Relaxed structures from a DFT study of these cases:
- a 2-atom Co cluster on β-Si3N4(10-10) with 4.5 NH2 and 4.5 NH per nm²
- a single Co adatom on β-Si3N4(10-10) with 4.5 NH2 and 4.5 NH per nm²
- a 3-atom Co cluster on β-Si3N4(10-10) with 4.5 NH2 and 4.5 NH per nm²
- a 4-atom Co cluster on β-Si3N4(10-10) with 4.5 NH2 and 4.5 NH per nm²
- a 5-atom Co cluster on β-Si3N4(10-10) with 4.5 NH2 and 4.5 NH per nm²
- a 6-atom Co cluster on β-Si3N4(10-10) with 4.5 NH2 and 4.5 NH per nm²

They can include metastable forms and reference structures, such as a clean host or a free molecule. Learned potentials proposed many of the starting structures, and made any amorphous part.

A slab (Co5H30N54Si36, net moment 9 μB), relaxed in PBEsol with the first 48 atoms held:
125
Lattice="11.5584 0 0 -1.5723 11.451 0 0 0 27.6" pbc="T T F"
H 10.956 0.417 2
H 8.768 2.326 2
H 6.58 4.234 2
H 4.391 6.142 2
H 2.203 8.051 2
H 0.014 9.96 2
H 4.838 0.961 3.159
H 2.649 2.87 3.159
H 0.461 4.778 3.159
H 9.831 6.686 3.159
H 7.642 8.595 3.159
H 5.454 10.504 3.159
Si 10.872 0.317 3.477
Si 8.683 2.225 3.477
Si 6.495 4.134 3.477
Si 4.306 6.042 3.477
Si 2.118 7.951 3.477
Si -0.071 9.859 3.477
N 5.232 0.477 3.956
N 9.247 0.663 3.975
N 3.044 2.386 3.956
N 7.058 2.571 3.975
N 0.855 4.294 3.956
N 4.87 4.48 3.975
N 10.225 6.203 3.956
N 2.681 6.388 3.975
N 8.037 8.111 3.956
N 0.493 8.297 3.975
N 5.848 10.02 3.956
N 9.863 10.205 3.975
N 0.355 1.511 4.179
N 9.725 3.42 4.179
N 7.536 5.328 4.179
N 5.348 7.237 4.179
N 3.159 9.145 4.179
N 0.971 11.054 4.179
Si 1.998 1.186 4.629
Si -0.19 3.095 4.629
Si 9.18 5.004 4.629
Si 6.991 6.912 4.629
Si 4.803 8.82 4.629
Si 2.614 10.729 4.629
Si 6.138 1.516 4.997
Si 3.95 3.425 4.997
Si 1.761 5.333 4.997
Si -0.427 7.242 4.997
Si 8.943 9.15 4.997
Si 6.754 11.059 4.997
N 5.074 2.509 5.944
N 2.868 4.414 5.941
N 7.263 0.603 5.953
N 0.689 6.333 5.953
N 10.066 8.25 5.972
N 7.887 10.145 5.967
N 2.115 1.287 6.348
N 2.739 10.809 6.343
N -0.067 3.212 6.357
N 9.277 5.095 6.379
N 7.093 6.99 6.378
N 4.915 8.896 6.367
Si 3.263 0.373 7.281
Si 1.074 2.305 7.301
Si 10.431 4.2 7.324
Si 8.233 6.109 7.348
Si 6.048 8.005 7.341
Si 3.868 9.919 7.318
Si 7.379 0.722 7.687
Si 5.191 2.635 7.676
Si 3.002 4.552 7.661
Si 0.813 6.46 7.685
Si 10.203 8.398 7.714
Si 8.025 10.283 7.708
N 4.658 4.247 8.064
N 9.023 0.407 8.159
N 6.849 2.326 8.163
N 2.46 6.133 8.156
N 0.278 8.033 8.191
N 0.144 1.28 8.343
N 4.163 1.425 8.263
N 1.959 3.364 8.326
N -0.211 5.243 8.346
N 9.175 7.163 8.312
N 6.987 9.063 8.305
N 9.672 9.983 8.271
N 0.79 10.777 8.32
N 4.774 10.973 8.301
N 9.536 3.159 8.407
N 2.965 8.892 8.398
N 7.338 5.096 8.503
N 5.157 6.989 8.474
Si 10.083 1.572 8.845
Si 7.906 3.502 8.857
Si 5.664 5.375 8.886
Si 3.496 7.321 8.866
Si 1.33 9.235 8.858
Si -0.783 11.22 8.869
H 0.287 4.687 9.05
H 2.298 2.95 9.232
H 4.11 1.317 9.305
H 9.32 6.869 9.275
H 6.83 9.021 9.309
H 4.527 11.063 9.312
N 1.082 0.064 10.603
N 9.972 1.294 10.556
N 7.794 3.284 10.627
N 5.241 4.975 10.582
N 3.356 7.057 10.591
N 1.106 9.2 10.58
H 4.489 5.692 10.812
H 9.143 0.824 10.941
Co 6.316 1.951 10.877
Co 4.249 3.094 10.882
H 2.461 6.686 10.906
Co 2.609 1.45 10.964
H 8.65 2.819 10.965
H 0.931 8.303 11.027
H -0.09 10.644 11.008
H 0.195 0.302 11.073
H 1.799 9.743 11.117
H 10.466 1.859 11.247
H 7.675 4.147 11.162
H 3.624 7.845 11.188
H 5.962 5.123 11.294
Co 4.616 11.36 11.537
Co 4.479 1.148 11.952

A slab (Co5H30N54Si36, net moment 9 μB), relaxed in rev-vdW-DF2 with the first 48 atoms held:
125
Lattice="11.5584 0 0 -1.5723 11.451 0 0 0 27.6" pbc="T T F"
H 10.956 0.417 2
H 8.768 2.326 2
H 6.58 4.234 2
H 4.391 6.142 2
H 2.203 8.051 2
H 0.014 9.96 2
H 4.838 0.961 3.159
H 2.649 2.87 3.159
H 0.461 4.778 3.159
H 9.831 6.686 3.159
H 7.642 8.595 3.159
H 5.454 10.504 3.159
Si 10.872 0.317 3.477
Si 8.683 2.225 3.477
Si 6.495 4.134 3.477
Si 4.306 6.042 3.477
Si 2.118 7.951 3.477
Si -0.071 9.859 3.477
N 5.232 0.477 3.956
N 9.247 0.663 3.975
N 3.044 2.386 3.956
N 7.058 2.571 3.975
N 0.855 4.294 3.956
N 4.87 4.48 3.975
N 10.225 6.203 3.956
N 2.681 6.388 3.975
N 8.037 8.111 3.956
N 0.493 8.297 3.975
N 5.848 10.02 3.956
N 9.863 10.205 3.975
N 0.355 1.511 4.179
N 9.725 3.42 4.179
N 7.536 5.328 4.179
N 5.348 7.237 4.179
N 3.159 9.145 4.179
N 0.971 11.054 4.179
Si 1.998 1.186 4.629
Si -0.19 3.095 4.629
Si 9.18 5.004 4.629
Si 6.991 6.912 4.629
Si 4.803 8.82 4.629
Si 2.614 10.729 4.629
Si 6.138 1.516 4.997
Si 3.95 3.425 4.997
Si 1.761 5.333 4.997
Si -0.427 7.242 4.997
Si 8.943 9.15 4.997
Si 6.754 11.059 4.997
N 5.071 2.506 5.946
N 2.869 4.415 5.945
N 7.258 0.598 5.954
N 0.685 6.326 5.957
N 10.063 8.245 5.974
N 7.885 10.143 5.972
N 2.737 10.816 6.35
N 2.113 1.286 6.354
N -0.074 3.206 6.361
N 9.277 5.097 6.384
N 7.088 6.991 6.382
N 4.913 8.9 6.371
Si 3.266 0.382 7.298
Si 1.073 2.307 7.312
Si 10.432 4.201 7.333
Si 3.87 9.927 7.327
Si 8.233 6.112 7.356
Si 6.047 8.009 7.351
Si 7.388 0.74 7.687
Si 5.205 2.651 7.675
Si 3.014 4.563 7.668
Si 0.826 6.47 7.688
Si 10.21 8.406 7.716
Si 8.029 10.293 7.715
N 6.867 2.349 8.143
N 4.672 4.26 8.077
N 9.034 0.423 8.16
N 2.472 6.146 8.162
N 0.291 8.048 8.18
N 4.178 1.44 8.274
N 1.975 3.366 8.318
N -0.21 5.259 8.333
N 9.167 7.183 8.314
N 6.983 9.076 8.317
N 9.68 9.992 8.274
N 4.781 10.989 8.305
N 0.156 1.291 8.381
N 9.547 3.175 8.443
N 2.975 8.909 8.427
N 0.801 10.797 8.362
N 7.348 5.109 8.528
N 5.163 7.002 8.5
Si 10.089 1.582 8.87
Si 7.909 3.509 8.878
Si 5.673 5.388 8.91
Si 3.502 7.333 8.893
Si 1.334 9.241 8.878
Si -0.782 11.223 8.902
H 0.119 4.819 9.193
H 4.116 1.333 9.308
H 2.236 3.006 9.258
H 9.152 7.02 9.319
H 6.784 9.072 9.317
H 4.564 11.037 9.318
N 9.958 1.29 10.579
N 5.275 4.985 10.616
N 3.347 7.065 10.617
N 1.081 9.145 10.595
N 1.05 0.032 10.651
N 7.792 3.3 10.664
H 4.513 5.668 10.859
H 2.457 6.682 10.934
H 9.136 0.814 10.962
H 8.664 2.875 11.002
Co 4.245 3.074 11.029
H 0.856 8.239 10.997
H 0.168 0.263 11.122
Co 2.602 1.445 11.085
Co 6.354 1.936 11.128
H -0.13 10.618 11.057
H 7.68 4.183 11.167
H 3.623 7.838 11.227
H 1.762 9.642 11.184
H 10.459 1.838 11.278
H 6 5.165 11.317
Co 4.63 11.302 11.697
Co 4.466 1.094 12.112

A slab (Co5H30N54Si36, net moment 9 μB), relaxed in PBEsol with the first 48 atoms held:
125
Lattice="11.5584 0 0 -1.5723 11.451 0 0 0 27.6" pbc="T T F"
H 10.956 0.417 2
H 8.768 2.326 2
H 6.58 4.234 2
H 4.391 6.142 2
H 2.203 8.051 2
H 0.014 9.96 2
H 4.838 0.961 3.159
H 2.649 2.87 3.159
H 0.461 4.778 3.159
H 9.831 6.686 3.159
H 7.642 8.595 3.159
H 5.454 10.504 3.159
Si 10.872 0.317 3.477
Si 8.683 2.225 3.477
Si 6.495 4.134 3.477
Si 4.306 6.042 3.477
Si 2.118 7.951 3.477
Si -0.071 9.859 3.477
N 5.232 0.477 3.956
N 9.247 0.663 3.975
N 3.044 2.386 3.956
N 7.058 2.571 3.975
N 0.855 4.294 3.956
N 4.87 4.48 3.975
N 10.225 6.203 3.956
N 2.681 6.388 3.975
N 8.037 8.111 3.956
N 0.493 8.297 3.975
N 5.848 10.02 3.956
N 9.863 10.205 3.975
N 0.355 1.511 4.179
N 9.725 3.42 4.179
N 7.536 5.328 4.179
N 5.348 7.237 4.179
N 3.159 9.145 4.179
N 0.971 11.054 4.179
Si 1.998 1.186 4.629
Si -0.19 3.095 4.629
Si 9.18 5.004 4.629
Si 6.991 6.912 4.629
Si 4.803 8.82 4.629
Si 2.614 10.729 4.629
Si 6.138 1.516 4.997
Si 3.95 3.425 4.997
Si 1.761 5.333 4.997
Si -0.427 7.242 4.997
Si 8.943 9.15 4.997
Si 6.754 11.059 4.997
N 7.252 0.596 5.95
N 5.069 2.51 5.934
N 2.876 4.412 5.939
N 0.683 6.32 5.956
N 10.065 8.245 5.965
N 7.878 10.151 5.963
N 2.134 1.304 6.365
N -0.095 3.183 6.357
N 9.284 5.088 6.367
N 7.101 6.99 6.373
N 4.928 8.905 6.368
N 2.749 10.823 6.365
Si 3.238 0.359 7.305
Si 1.039 2.278 7.307
Si 10.413 4.18 7.328
Si 8.234 6.087 7.335
Si 6.049 7.996 7.337
Si 3.862 9.895 7.326
Si 5.221 2.664 7.649
Si 7.393 0.738 7.674
Si 3.011 4.567 7.659
Si 0.818 6.452 7.688
Si 10.2 8.38 7.706
Si 8.013 10.287 7.703
N 6.842 2.323 8.118
N 4.674 4.252 8.066
N 2.467 6.129 8.134
N 9.014 0.413 8.18
N 0.28 8.025 8.191
N 9.65 9.959 8.224
N 4.207 1.406 8.333
N 1.995 3.323 8.295
N -0.213 5.233 8.315
N 9.14 7.169 8.322
N 6.948 9.082 8.326
N 0.768 10.769 8.348
N 4.743 11.001 8.328
N 0.131 1.251 8.358
N 9.521 3.17 8.431
N 2.973 8.876 8.415
N 7.347 5.066 8.452
N 5.152 6.984 8.452
H 4.853 0.772 8.848
Si 10.078 1.588 8.898
Si 7.882 3.467 8.897
Si 5.697 5.396 8.868
Si 3.49 7.297 8.901
Si 1.328 9.223 8.892
Si -0.828 11.175 8.888
H 9.407 6.787 9.229
H 7.247 8.672 9.211
H 5.077 10.575 9.195
H 1.633 3.502 9.281
H -0.084 4.957 9.294
Co 3.196 2.344 9.778
N 10.087 1.338 10.606
N 7.686 3.149 10.574
N 5.516 5.172 10.637
N 3.197 7.064 10.576
N 1.118 9.205 10.607
N -0.795 11.191 10.657
H 6.806 2.755 10.941
H 2.962 6.109 10.915
H 9.173 1.496 11.039
H 6.419 4.877 11.036
H 1.439 8.324 11.023
H -0.424 10.28 10.994
H 9.807 11.402 11.003
H 10.804 1.913 11.083
H 5.202 6.048 11.074
H 1.587 9.994 11.078
Co 1.996 1.219 11.216
Co 4.194 3.739 11.153
H 8.286 3.542 11.296
H 3.595 7.656 11.303
Co 2.068 3.396 11.663
Co 3.773 1.913 12.272

A slab (Co5H30N54Si36, net moment 9 μB), relaxed in rev-vdW-DF2 with the first 48 atoms held:
125
Lattice="11.5584 0 0 -1.5723 11.451 0 0 0 27.6" pbc="T T F"
H 10.956 0.417 2
H 8.768 2.326 2
H 6.58 4.234 2
H 4.391 6.142 2
H 2.203 8.051 2
H 0.014 9.96 2
H 4.838 0.961 3.159
H 2.649 2.87 3.159
H 0.461 4.778 3.159
H 9.831 6.686 3.159
H 7.642 8.595 3.159
H 5.454 10.504 3.159
Si 10.872 0.317 3.477
Si 8.683 2.225 3.477
Si 6.495 4.134 3.477
Si 4.306 6.042 3.477
Si 2.118 7.951 3.477
Si -0.071 9.859 3.477
N 5.232 0.477 3.956
N 9.247 0.663 3.975
N 3.044 2.386 3.956
N 7.058 2.571 3.975
N 0.855 4.294 3.956
N 4.87 4.48 3.975
N 10.225 6.203 3.956
N 2.681 6.388 3.975
N 8.037 8.111 3.956
N 0.493 8.297 3.975
N 5.848 10.02 3.956
N 9.863 10.205 3.975
N 0.355 1.511 4.179
N 9.725 3.42 4.179
N 7.536 5.328 4.179
N 5.348 7.237 4.179
N 3.159 9.145 4.179
N 0.971 11.054 4.179
Si 1.998 1.186 4.629
Si -0.19 3.095 4.629
Si 9.18 5.004 4.629
Si 6.991 6.912 4.629
Si 4.803 8.82 4.629
Si 2.614 10.729 4.629
Si 6.138 1.516 4.997
Si 3.95 3.425 4.997
Si 1.761 5.333 4.997
Si -0.427 7.242 4.997
Si 8.943 9.15 4.997
Si 6.754 11.059 4.997
N 5.068 2.511 5.939
N 2.879 4.412 5.945
N 7.249 0.593 5.953
N 0.683 6.318 5.958
N 10.062 8.24 5.969
N 7.876 10.147 5.967
N 2.127 1.302 6.372
N -0.098 3.181 6.364
N 9.282 5.089 6.37
N 7.097 6.992 6.374
N 4.919 8.905 6.37
N 2.74 10.822 6.37
Si 3.236 0.363 7.318
Si 1.04 2.282 7.323
Si 10.412 4.183 7.337
Si 8.234 6.091 7.34
Si 6.047 8.001 7.34
Si 3.861 9.901 7.334
Si 7.398 0.745 7.68
Si 5.228 2.674 7.655
Si 3.019 4.573 7.668
Si 0.825 6.459 7.693
Si 10.205 8.386 7.712
Si 8.019 10.294 7.708
N 6.852 2.335 8.119
N 4.681 4.26 8.095
N 2.476 6.139 8.143
N 9.024 0.425 8.177
N 0.289 8.036 8.188
N 9.659 9.97 8.227
N 4.2 1.425 8.336
N 2.002 3.33 8.307
N -0.203 5.235 8.315
N 9.148 7.172 8.319
N 6.951 9.09 8.322
N 4.749 11.007 8.327
N 0.141 1.268 8.403
N 2.978 8.892 8.442
N 0.776 10.785 8.39
N 9.527 3.181 8.456
N 7.352 5.078 8.468
N 5.155 6.997 8.465
H 4.808 0.814 8.907
Si 10.078 1.595 8.92
Si 7.885 3.478 8.915
Si 5.706 5.414 8.893
Si 3.494 7.309 8.915
Si 1.328 9.228 8.912
Si -0.829 11.18 8.92
H 1.628 3.518 9.272
H -0.151 5.022 9.315
H 9.272 6.893 9.292
H 7.119 8.779 9.278
H 4.989 10.649 9.252
Co 3.239 2.355 9.872
N 10.031 1.314 10.626
N 7.671 3.153 10.589
N 3.216 7.083 10.595
N 1.088 9.166 10.626
N 5.548 5.238 10.678
N -0.835 11.168 10.696
H 6.792 2.755 10.949
H 9.098 1.406 11.031
H 2.944 6.16 10.967
H 1.323 8.259 11.033
H -0.47 10.26 11.031
H 9.764 11.352 11.033
H 6.455 4.971 11.079
H 5.237 6.125 11.089
H 1.588 9.903 11.142
H 10.693 1.895 11.162
Co 1.947 1.212 11.335
H 8.271 3.523 11.322
Co 4.229 3.808 11.307
H 3.55 7.719 11.315
Co 2.08 3.348 11.748
Co 3.985 1.793 12.084

A slab (Co6H30N54Si36, net moment 12 μB), relaxed in r2SCAN+rVV10 with the first 48 atoms held:
126
Lattice="11.5584 0 0 -1.5723 11.451 0 0 0 27.6" pbc="T T F"
H 10.956 0.417 2
H 8.768 2.326 2
H 6.58 4.234 2
H 4.391 6.142 2
H 2.203 8.051 2
H 0.014 9.96 2
H 4.838 0.961 3.159
H 2.649 2.87 3.159
H 0.461 4.778 3.159
H 9.831 6.686 3.159
H 7.642 8.595 3.159
H 5.454 10.504 3.159
Si 10.872 0.317 3.477
Si 8.683 2.225 3.477
Si 6.495 4.134 3.477
Si 4.306 6.042 3.477
Si 2.118 7.951 3.477
Si -0.071 9.859 3.477
N 5.232 0.477 3.956
N 9.247 0.663 3.975
N 3.044 2.386 3.956
N 7.058 2.571 3.975
N 0.855 4.294 3.956
N 4.87 4.48 3.975
N 10.225 6.203 3.956
N 2.681 6.388 3.975
N 8.037 8.111 3.956
N 0.493 8.297 3.975
N 5.848 10.02 3.956
N 9.863 10.205 3.975
N 0.355 1.511 4.179
N 9.725 3.42 4.179
N 7.536 5.328 4.179
N 5.348 7.237 4.179
N 3.159 9.145 4.179
N 0.971 11.054 4.179
Si 1.998 1.186 4.629
Si -0.19 3.095 4.629
Si 9.18 5.004 4.629
Si 6.991 6.912 4.629
Si 4.803 8.82 4.629
Si 2.614 10.729 4.629
Si 6.138 1.516 4.997
Si 3.95 3.425 4.997
Si 1.761 5.333 4.997
Si -0.427 7.242 4.997
Si 8.943 9.15 4.997
Si 6.754 11.059 4.997
N 7.259 0.6 5.946
N 2.877 4.416 5.946
N 5.077 2.515 5.952
N 0.684 6.322 5.951
N 10.061 8.238 5.958
N 7.876 10.137 5.954
N 2.1 1.277 6.347
N -0.083 3.192 6.349
N 2.72 10.815 6.343
N 9.282 5.094 6.365
N 7.1 7.006 6.364
N 4.91 8.915 6.353
Si 3.239 0.367 7.29
Si 1.053 2.288 7.296
Si 10.423 4.185 7.308
Si 8.234 6.106 7.319
Si 6.035 8.01 7.312
Si 3.849 9.915 7.302
Si 7.372 0.714 7.672
Si 5.178 2.623 7.688
Si 2.991 4.543 7.673
Si 0.807 6.449 7.679
Si 10.195 8.377 7.688
Si 8 10.269 7.684
N 9.013 0.394 8.144
N 6.836 2.3 8.176
N 4.637 4.219 8.154
N 2.447 6.122 8.152
N 0.27 8.027 8.169
N 9.646 9.958 8.195
N 4.145 1.416 8.261
N 1.95 3.347 8.279
N -0.235 5.244 8.305
N 9.154 7.165 8.287
N 6.957 9.065 8.288
N 0.764 10.778 8.34
N 4.764 10.967 8.279
N 0.134 1.262 8.351
N 9.52 3.144 8.373
N 7.33 5.08 8.426
N 5.124 6.982 8.382
N 2.947 8.887 8.369
Si 10.066 1.565 8.829
Si 7.896 3.501 8.823
Si 5.682 5.413 8.835
Si 3.48 7.319 8.838
Si 1.317 9.224 8.842
Si -0.84 11.168 8.822
H 0.019 4.868 9.211
H 4.102 1.325 9.285
H 1.999 3.156 9.286
H 9.224 6.938 9.268
H 6.696 9.119 9.264
H 4.503 11.045 9.267
N 9.916 1.345 10.532
N 7.774 3.307 10.583
N 5.434 5.228 10.578
N 3.357 7.118 10.551
N 1.108 9.159 10.56
N -0.73 11.247 10.586
H 4.742 5.955 10.846
H 9.236 0.721 10.944
Co 6.183 2.062 10.884
H 8.567 2.733 10.891
Co 4.358 3.51 10.914
H 2.668 6.482 10.932
H -0.235 10.402 10.913
H 1.061 8.239 10.972
H 9.928 11.33 11.046
Co 1.99 1.386 11.068
H 7.795 4.156 11.132
H 1.772 9.728 11.088
H 10.536 1.782 11.202
H 6.233 5.355 11.185
H 3.522 7.907 11.162
Co 4.278 11.44 11.705
Co 4.137 1.454 11.873
Co 2.512 3.262 12.058

A slab (Co6H30N54Si36, net moment 14 μB), relaxed in r2SCAN+rVV10 with the first 48 atoms held:
126
Lattice="11.5584 0 0 -1.5723 11.451 0 0 0 27.6" pbc="T T F"
H 10.956 0.417 2
H 8.768 2.326 2
H 6.58 4.234 2
H 4.391 6.142 2
H 2.203 8.051 2
H 0.014 9.96 2
H 4.838 0.961 3.159
H 2.649 2.87 3.159
H 0.461 4.778 3.159
H 9.831 6.686 3.159
H 7.642 8.595 3.159
H 5.454 10.504 3.159
Si 10.872 0.317 3.477
Si 8.683 2.225 3.477
Si 6.495 4.134 3.477
Si 4.306 6.042 3.477
Si 2.118 7.951 3.477
Si -0.071 9.859 3.477
N 5.232 0.477 3.956
N 9.247 0.663 3.975
N 3.044 2.386 3.956
N 7.058 2.571 3.975
N 0.855 4.294 3.956
N 4.87 4.48 3.975
N 10.225 6.203 3.956
N 2.681 6.388 3.975
N 8.037 8.111 3.956
N 0.493 8.297 3.975
N 5.848 10.02 3.956
N 9.863 10.205 3.975
N 0.355 1.511 4.179
N 9.725 3.42 4.179
N 7.536 5.328 4.179
N 5.348 7.237 4.179
N 3.159 9.145 4.179
N 0.971 11.054 4.179
Si 1.998 1.186 4.629
Si -0.19 3.095 4.629
Si 9.18 5.004 4.629
Si 6.991 6.912 4.629
Si 4.803 8.82 4.629
Si 2.614 10.729 4.629
Si 6.138 1.516 4.997
Si 3.95 3.425 4.997
Si 1.761 5.333 4.997
Si -0.427 7.242 4.997
Si 8.943 9.15 4.997
Si 6.754 11.059 4.997
N 5.06 2.501 5.946
N 2.879 4.42 5.931
N 0.695 6.323 5.932
N 10.054 8.223 5.947
N 7.258 0.601 5.957
N 7.873 10.143 5.957
N 2.113 1.277 6.358
N -0.06 3.216 6.363
N 9.279 5.102 6.357
N 7.087 7.001 6.357
N 4.899 8.901 6.36
N 2.722 10.814 6.357
Si 3.231 0.353 7.313
Si 1.04 2.265 7.302
Si 10.402 4.178 7.301
Si 8.21 6.087 7.313
Si 6.029 7.992 7.316
Si 3.843 9.901 7.317
Si 3.024 4.567 7.643
Si 0.83 6.477 7.645
Si 7.387 0.738 7.691
Si 5.192 2.639 7.669
Si 10.184 8.363 7.672
Si 8.003 10.28 7.692
N 4.64 4.223 8.113
N 2.471 6.144 8.099
N 0.271 8.03 8.118
N 9.025 0.407 8.197
N 6.818 2.316 8.163
N 9.644 9.93 8.167
N 4.118 1.453 8.291
N 1.96 3.355 8.302
N -0.203 5.238 8.297
N 9.167 7.127 8.287
N 6.958 9.059 8.284
N 4.755 10.981 8.286
N 0.142 1.232 8.351
N 9.495 3.156 8.354
N 7.318 5.075 8.399
N 5.14 6.968 8.409
N 2.942 8.886 8.408
N 0.768 10.785 8.395
Si 10.093 1.617 8.874
Si 7.877 3.494 8.872
Si 5.682 5.378 8.866
Si 3.504 7.314 8.862
Si 1.291 9.209 8.866
Si -0.874 11.128 8.871
H 2.467 2.811 9.001
H 10.778 5.622 9.046
H 4.258 1.175 9.254
H 8.962 7.14 9.278
H 6.884 8.948 9.285
H 4.796 10.774 9.274
Co 0.946 4.359 9.942
N 5.509 5.083 10.537
N 1.029 8.996 10.538
N 10.087 1.601 10.629
N 7.858 3.246 10.571
N 3.378 7.163 10.62
N -1.103 11.076 10.573
H 4.64 4.709 10.922
H 0.775 8.084 10.922
H 10.425 0.694 10.961
H 9.143 1.8 10.966
H 6.948 3.362 10.997
H 4.277 6.926 11.027
H 3.03 8.023 11.032
H -0.85 10.193 10.997
H 0.924 0.385 11.081
H 8.547 3.796 11.087
H 6.113 5.471 11.245
H 1.354 9.637 11.246
Co -0.192 3.073 11.435
Co 2.045 5.642 11.513
Co 2.092 3.343 11.724
Co -0.238 5.374 11.706
Co 0.952 4.402 13.312

A slab (Co6H30N54Si36, net moment 12 μB), relaxed in PBEsol with the first 48 atoms held:
126
Lattice="11.5584 0 0 -1.5723 11.451 0 0 0 27.6" pbc="T T F"
H 10.956 0.417 2
H 8.768 2.326 2
H 6.58 4.234 2
H 4.391 6.142 2
H 2.203 8.051 2
H 0.014 9.96 2
H 4.838 0.961 3.159
H 2.649 2.87 3.159
H 0.461 4.778 3.159
H 9.831 6.686 3.159
H 7.642 8.595 3.159
H 5.454 10.504 3.159
Si 10.872 0.317 3.477
Si 8.683 2.225 3.477
Si 6.495 4.134 3.477
Si 4.306 6.042 3.477
Si 2.118 7.951 3.477
Si -0.071 9.859 3.477
N 5.232 0.477 3.956
N 9.247 0.663 3.975
N 3.044 2.386 3.956
N 7.058 2.571 3.975
N 0.855 4.294 3.956
N 4.87 4.48 3.975
N 10.225 6.203 3.956
N 2.681 6.388 3.975
N 8.037 8.111 3.956
N 0.493 8.297 3.975
N 5.848 10.02 3.956
N 9.863 10.205 3.975
N 0.355 1.511 4.179
N 9.725 3.42 4.179
N 7.536 5.328 4.179
N 5.348 7.237 4.179
N 3.159 9.145 4.179
N 0.971 11.054 4.179
Si 1.998 1.186 4.629
Si -0.19 3.095 4.629
Si 9.18 5.004 4.629
Si 6.991 6.912 4.629
Si 4.803 8.82 4.629
Si 2.614 10.729 4.629
Si 6.138 1.516 4.997
Si 3.95 3.425 4.997
Si 1.761 5.333 4.997
Si -0.427 7.242 4.997
Si 8.943 9.15 4.997
Si 6.754 11.059 4.997
N 7.262 0.604 5.959
N 5.081 2.519 5.959
N 2.878 4.418 5.951
N 0.686 6.327 5.958
N 10.065 8.246 5.97
N 7.882 10.142 5.966
N 2.108 1.282 6.346
N -0.075 3.204 6.349
N 2.731 10.809 6.342
N 9.282 5.097 6.371
N 7.101 7.002 6.371
N 4.915 8.91 6.359
Si 3.248 0.363 7.28
Si 1.062 2.297 7.295
Si 10.429 4.194 7.316
Si 8.239 6.112 7.334
Si 6.043 8.009 7.328
Si 3.86 9.915 7.316
Si 7.374 0.711 7.697
Si 5.178 2.621 7.702
Si 2.989 4.547 7.681
Si 0.81 6.454 7.693
Si 10.199 8.386 7.71
Si 8.01 10.274 7.705
N 9.017 0.397 8.177
N 6.83 2.3 8.214
N 4.633 4.218 8.164
N 2.453 6.128 8.166
N 0.274 8.029 8.198
N 9.657 9.969 8.247
N 0.135 1.269 8.338
N 4.145 1.406 8.266
N 1.94 3.358 8.301
N -0.235 5.25 8.334
N 9.161 7.166 8.313
N 6.97 9.061 8.305
N 0.775 10.773 8.328
N 4.768 10.961 8.305
N 9.527 3.151 8.387
N 5.136 6.985 8.422
N 2.958 8.89 8.395
N 7.336 5.086 8.46
Si 10.077 1.573 8.848
Si -0.814 11.196 8.844
Si 7.905 3.506 8.858
Si 5.682 5.406 8.875
Si 3.486 7.321 8.871
Si 1.326 9.23 8.865
H 0.109 4.803 9.188
H 4.116 1.304 9.305
H 2.076 3.098 9.306
H 9.318 6.862 9.272
H 6.752 9.069 9.302
H 4.513 11.054 9.308
N 9.957 1.372 10.566
N 7.788 3.268 10.609
N 5.354 5.163 10.602
N 3.353 7.11 10.59
N 1.119 9.212 10.592
N -0.569 11.41 10.593
Co 6.173 2.056 10.683
Co 4.238 3.443 10.714
Co 2.361 1.444 10.874
H 8.592 2.674 10.899
H 4.694 5.937 10.88
H 9.287 0.731 10.995
H 2.668 6.446 10.961
H 1.08 8.291 11.028
H -0.129 10.535 10.959
H 0.131 0.17 11.089
H 1.805 9.797 11.093
H 10.579 1.846 11.224
H 7.791 4.102 11.199
H 3.492 7.911 11.208
H 6.134 5.165 11.261
Co 5.937 0.145 11.666
Co 4.281 1.554 11.915
Co 2.514 3.239 12.011
